Calculated properties

[r2SCAN] low-density a-InGaZnO4 (ρ = 5.53 g/cm³), In atom (bonded to 4 O and 1 H; to 5 O without the defect; 2.18 Å from the defect) at an O vacancy holding one H (charge +1; as H on metal; the missing O was bonded to 1 In and 2 Ga; nearest metals Ga at 1.8 Å, Ga at 1.8 Å, In at 2.2 Å, Zn at 3.4 Å and In at 3.4 Å) (remark: such values missed their lab check, which had only other elements; a learned potential made the glass): ¹¹⁵In NMR quadrupolar coupling parameter C_Q = 383 MHz, η_Q = 0.84